First-principles data

With DFT (r2SCAN), we obtain for orthorhombic ZnGeN2 a square root of the per-axis mean-square displacement (MSD) of Zn at 0 K of 0.040 Å, a square root of the per-axis mean-square displacement (MSD) of Ge at 0 K of 0.033 Å and a square root of the per-axis mean-square displacement (MSD) of N at 0 K of 0.049 Å.